DFT results

* Ca0.5Pb0.5HfO3/SrZr0.75Hf0.25O3 on Ca0.5Pb0.5HfO3(001): a dielectric-dependent hybrid with spin–orbit coupling valence band offset of Ca0.5Pb0.5HfO3 with respect to SrZr0.75Hf0.25O3 1.47 eV, calculated energy gap of Ca0.5Pb0.5HfO3 4.39 eV, calculated energy gap of SrZr0.75Hf0.25O3 6.01 eV